Computed values

Q: What does optB88-vdW give for a neutral O vacancy (site 4 of 4) in HFeO2 (P1) (32-atom cell)?
A: The M_tot per cell is 0.000 μ_B and the largest single-site spin moment (m_max) is 3.644 μ_B.

Q: What does DFT-PBEsol give for F_O (5-fold site) in RbLiCrO4 (No. 159) (doped with 4.17% fluorine)?
A: The M_tot per cell is 1 μ_B and the largest single-site spin moment (m_max) is 0.711 μ_B.

Q: What does DFT-PBEsol give for Co_Zn in zinc-blende ZnS (doped with 6.25% cobalt)?
A: The M_tot per cell is 3 μ_B and the largest single-site spin moment (m_max) is 2.101 μ_B.

Task: estimate the DFT (LDA) result for neutral Va_Cd (site 4 of 4) in Cd4Zn2S5Se (No. 156) (36 atoms per supercell) (remark: doubtful).
Answer: M_tot per cell 0.000 μ_B

Q: What does r²SCAN+rVV10 give for La substituting for Ca in CaRuO4 (I41/amd) (1 in 6) (remark: doubtful)?
A: The M_tot per cell is 0.022 μ_B and the largest single-site spin moment (m_max) is 0.885 μ_B.

Q: What does DFT-PBEsol give for Se substituting for B in w-BN (P63mc) (1 in 24)?
A: The M_tot per cell is 1 μ_B and the largest single-site spin moment (m_max) is 0.184 μ_B.

Q: What does DFT-PBEsol give for Zn_Na (site 2 of 2) in KNa2BiBr6 (No. 146) (1 of 6 replaced)?
A: The M_tot per cell is 1 μ_B and the largest single-site spin moment (m_max) is 0.298 μ_B.

Task: estimate the DD-PBE0 result for Nb_Si in β-silicon carbide (1 of 27 replaced) (remark: doubtful).
Answer: M_tot per cell 0.250 μ_B and largest single-site spin moment (m_max) 0.163 μ_B